At the Boltzmann equation in r2SCAN level, Zn2SnGeN4 (space group Pmn21) shows a fractional contribution of intermode tunnelling to κ_ph at room temperature from the phonon Boltzmann equation in r2SCAN of 0.39 %, an anisotropy factor κ_lat(max)/κ_lat(min) at room temperature from the BTE with the r2SCAN meta-GGA of 1.21, a lattice thermal conductivity along the least conductive direction at room temperature (BTE, r2SCAN) of 39.21 W m⁻¹ K⁻¹, a mean phonon Γ/ω at room temperature (r2SCAN BTE) of 0.57 % and an average lattice thermal conductivity at room temperature (r2SCAN) of 44.7 W m⁻¹ K⁻¹.
At the r2SCAN level, cattierite (cobalt disulphide) shows a formation energy per atom of -0.46 eV atom⁻¹. In experiments on it, the formation enthalpy is -140.2 kJ/mol (298 K).
At the Boltzmann equation in r2SCAN+rVV10, with Zn's mass set to 200.6 level, Hg3ZnS4 (space group P-43m) (temperature: 300, mass of: Zn, mass: 200.6) shows a directionally averaged κ_L at room temperature from the r2SCAN phonon BTE with one element's mass altered of 0.74 W m⁻¹ K⁻¹, a largest principal value of the r2SCAN BTE lattice thermal conductivity tensor at room temperature with the mass of one element artificially altered of 0.74 W m⁻¹ K⁻¹, a smallest principal component of the lattice thermal conductivity tensor at room temperature from the Boltzmann transport equation with r²SCAN and a modified mass for one element of 0.74 W m⁻¹ K⁻¹, a ratio of κ_ph along the most conductive direction to that along the least conductive at room temperature with one element assigned a different mass (Boltzmann transport, r²SCAN meta-GGA) of 1.00, an orientationally averaged lattice thermal conductivity κ_l at room temperature with monoisotopic elements and mass substitution on one species (Peierls–Boltzmann equation, r2SCAN) of 0.74 W m⁻¹ K⁻¹ and a mean fractional linewidth ⟨Γ/ω⟩ at room temperature from the phonon BTE (r2SCAN, one element assigned a different mass) of 6.98 %.
At the r2SCAN level, the (101) Al₅Zr₄ surface (space group I4/mmm, No. 139) shows a surface energy of 1.81 J/m2.
According to r2SCAN+rVV10, CaRhAs2 (space group Pnma) has an ω_p,a of 1.41 eV, an ω_p (E ∥ b) of 3.53 eV, a ħω_p,c of 3.70 eV and a maximum directional plasma frequency ω_p,max of 3.70 eV.
At the r2SCAN+rVV10 level, InRhSc₂ (space group Fm3̄m, No. 225) shows a G of 33 GPa and a modulus of elasticity in tension of 89 GPa.
At the r2SCAN level, the (221) AuGd surface (space group Pm3̄m, No. 221) shows a surface energy of 1.08 J/m2.
At the HSE06 level, AgGaTe₃Zn (space group C222₁, No. 20) shows a calculated E_g of 1.46 eV.
At the r2SCAN+rVV10 level, Ag₆Cl₁₂Cr (space group R3̄, No. 148) (remark: the magnetic order is undecided) shows a net magnetization of 0.14 μB/atom.
According to r2SCAN, BeCsGdTe₃ (space group Cmcm, No. 63) has a r2SCAN BTE mean free path Λ_50 at 50% thermal conductivity accumulation at room temperature of 8.4 nm and a four-phonon scattering rate of heat-carrying phonons normalized to their total rate at room temperature (Boltzmann equation, r2SCAN functional) of 13.9 %.
According to r2SCAN+U, La2NiO4 (space group Cmce) has a bulk modulus B of 141 GPa.
At the r2SCAN+rVV10 level, Cl₂DyH (space group P2₁/m, No. 11) shows a volume of 20.2 Å3/atom.
According to r2SCAN, the (101̄1) O₂RbY surface (space group R3̄m, No. 166) has a surface energy of 0.80 J/m2.
At the rev-vdW-DF2 level, Ga₂S₅Sr₂ (space group P3̄m1, No. 164) shows a formation energy per atom of -1.29 eV atom⁻¹.
According to r2SCAN, from the optical spectrum, Cd₂OZr₄ (space group C2/m, No. 12) has a Drude plasma frequency of 2.82 eV.
At the r2SCAN level, NiO₁₀Te₂V₂ (space group P1̄, No. 2) shows a net magnetization of 0.00 μB/atom.